At the hybrid DFT (HSE06) level, Sc incorporated on the Hf sublattice (Sc_Hf) in ferroelectric orthorhombic hafnia (charge +1, spin 1, about C1 symmetry, nucleus: Hf with 7 O at 2.09 to 2.22 Å, 2.14 Å from the atom with the most spin) (remark: a lower, rearranged state exists; the electron may be partly the host's own; the isotropic part lacks core polarization) shows a Hf-177 isotropic HFCC of -10.5 MHz and a dipolar ¹⁷⁷Hf hyperfine coupling constant T (A∥ = a_iso + 2T) of -0.41 MHz.